Calculated properties

amorphous InGaZnO4, O atom (bonded to 1 In and 3 Zn; 3.55 Å from the defect) at an O vacancy (charge 0; the missing O was bonded to 1 In, 1 Ga and 1 Zn; nearest metals In at 1.6 Å, Ga at 1.7 Å, Zn at 2.2 Å, Zn at 3.0 Å and Ga at 3.6 Å); HSE06 on r2SCAN geometries (remark: such values missed their lab check; a learned potential made the glass; the sign means little, as η is near 1); ¹⁷O NMR quadrupolar coupling parameter C_Q: -1.14 MHz
methylated amorphous SiO2 with 2.8 × 10¹⁴ Si-CH3/cm² and 1.4 × 10¹⁴ OH/cm² (SiOCH model), reaction benzaldehyde → C7H6O(CH3)* (in which the surface's Si-C bond parts, with what it took from the surface in brackets), in-plane cell area 1.45 nm²; HSE06-D3(BJ)//r2SCAN+rVV10 (remark: not checked against measurements; one patch of a glass that a learned potential made; the slab may have a lower form); reaction energy to the adsorbed products, relative to the separated reactants: -1.76 eV